AlW3 (space group Pm-3n) was studied in r2SCAN, where its Poisson's ratio (Hill average) equals 0.257, its longitudinal speed of sound in a polycrystal equals 5.511 km/s, its transverse speed of sound in a polycrystal equals 3.152 km/s and its elastic Debye temperature equals 419.5 K.
AlGa2N3 (space group Cm) was studied in r2SCAN (remark: doubtful: it includes the strain energy of another functional's geometry), where its energy relative to the Imm2 order equals 2.232 meV/atom.
Within PBEsol, GePb3C3Sn (space group Pmm2) (-2.25% uniaxial strain parallel to [100]) is found to have a calculated band gap of 0.0 eV.
ordered PbS0.75Te0.25 (space group Cm) (P1 ordering, 46% unlike pairs) was studied in PET-OMAD-S (machine-learned potential), where its energy relative to the C2/m order equals 14.43 meV/atom.
Within HSE06+D3(BJ), AlIn5As6 (space group P3m1) is found to have a calculated smallest direct gap of 0.426 eV.
ZrGeSi4N8 (space group Pm) was studied in r2SCAN, where its calculated smallest direct gap equals 3.149 eV.
Within MACE-MPA-0 (machine-learned potential), Pb4MgSSe4 (space group I4mm) ((110)-plane biaxial strain: +2.4%) is found to have a volume of 29 Å³ per atom.
Co3PdGeSi3 (space group Pm) was studied in revPBE, where its energy of formation equals -0.4 eV per atom.
Within PBEsol, Re2TaTi (space group Pmmm) ((010)-plane biaxial strain: -1%) is found to have a lattice constant a of 3.091 Å, a lattice constant b of 4.395 Å, a lattice constant c of 4.458 Å, a density of 16.48 g/cm³, a mean distance to the nearest neighbour of 2.687 Å and a shortest distance from Ti to its first shell of neighbours of 2.687 Å.
Within PBE0@PBE, an atomically thin sheet of ordered Hf0.5Zr0.5S2 (biaxially strained in plane by -3%) is found to have a calculated smallest direct gap of 2.478 eV.
Ti2TaHfO8 (space group Pmmm) was studied in r2SCAN (remark: doubtful: the cells may be in different spin or electronic states, so their differences needn't come from the stated change), where its density of states within about 0.4 eV of the Fermi level equals 0.357 states/eV per atom.
Within PW91, an atomically thin sheet of MoS2 (moly disulfide) is found to have a calculated smallest direct gap of 1.648 eV.
ScBiAl2O6 (space group R3) was studied in PBE, where its hole mass (harmonic mean over directions) equals 1.652 m_e.
ZnMg3Si2O8 (space group Pmc21) was studied in r2SCAN, where its calculated band gap equals 4.9 eV.
Within r2SCAN, In2GeSiO7 (space group Cm) is found to have a lowest optical phonon at the zone centre (negative if imaginary) of 103.8 cm⁻¹.
Within PBEsol, MoTiSi4 (space group F222) (+2% uniaxial strain parallel to [100]) is found to have a longest distance from Ti to its first shell of neighbours of 3.174 Å and a mean transverse strain of -0.312 %.
Within PBEsol, an atomically thin sheet of MoTaSe4 (in-plane uniaxial ε = +2%, ⊥ shortest lattice translation, other dimensions kept constant) is found to have a density of states within about 0.2 eV of the Fermi level of 0.589 states/eV per atom, an energy relative to the unstrained cell of 3.272 meV/atom and a uniaxial stress, positive in tension of 1.918 N/m.
Within PET-MAD-S 1.6 (machine-learned potential), Mg2TlAl (space group F-43m) is found to have an energy of formation of 0.2 eV per atom.
Within r2SCAN, Pb3HfTi2O9 (space group Cmmm) (remark: doubtful) is found to have a mean electron mass of 0.79 electron masses.
InAl2AsSb2 (space group P3m1) was studied in PBE, where its energy of formation equals -0.2 eV per atom.
SnHfPb2O6 (space group Pmm2) ((010)-plane biaxial strain: +2%) was studied in r2SCAN, where its lattice constant a equals 4.198 Å, its lattice constant b equals 5.708 Å, its lattice constant c equals 5.986 Å, its density equals 9.349 g/cm³, its mean distance to the nearest neighbour equals 2.116 Å and its shortest distance from Hf to its first shell of neighbours equals 2.019 Å.
Within SevenNet-0 (machine-learned potential), IrRuTi2O8 (space group Cmm2) is found to have a shear modulus (Hill average) of 64.98 GPa and a Young's modulus (Hill average) of 177.6 GPa.
Within PBE, FePb2TaO6 (space group Fm-3m) (remark: not the ground state) is found to have a lattice constant a of 8.077 Å, a density of 9.418 g/cm³, a mean distance to the nearest neighbour of 2.176 Å, a shortest distance from O to its first shell of neighbours of 2.001 Å and a longest distance from O to its first shell of neighbours of 2.037 Å.
corundum divanadium trioxide (sheared by +4.5% between the [0001] and [1-100] axes) was studied in PBEsol, where its mean distance to the nearest neighbour equals 1.934 Å, its shortest distance from O to its first shell of neighbours equals 1.931 Å and its longest distance from O to its first shell of neighbours equals 2.048 Å.